AM05 predicts that CN4Ta2Ti3 [P3m1, No. 156] has a net magnetic moment μ of 0.1 μB per atom.

DFT-PBEsol gives As3Ga2In4Sb3 [P3m1, No. 156] (under uniaxial strain of +1% in the [1-100] direction) (remark: without LO-TO splitting) a top zone-centre optical mode of 241 cm⁻¹.

DFT-PBEsol gives AgBaCl6 [R-3m, No. 166] an average volume per atom of 25 Å³ per atom.

DFT (LDA) predicts that AlBNP [Pmm2, No. 25] (under uniaxial strain of +2.4% in the [001] direction) has an average volume per atom of 11 Å³ per atom.

r2SCAN+D3(BJ) predicts that In4SSe3Te2 [R3m] (remark: without LO-TO splitting) has a top zone-centre optical mode of 247 cm⁻¹.

r2SCAN+D3(BJ) predicts that AsLi2O8PSr2 [Amm2, No. 38] (remark: doubtful: it includes the strain energy of another functional's geometry) has an enthalpy of formation of -2.6 eV atom⁻¹.

PET-OMat-S (machine-learned potential) predicts that As3B3GaSb [Cm, No. 8] (remark: without LO-TO splitting) has a top zone-centre optical mode of 610 cm⁻¹.

DD-r2SCANH+SOC predicts that At3Ca5Sb3Sr [Cm, No. 8] (at 6 GPa) has a calculated direct gap Eg,dir of 2.077 eV.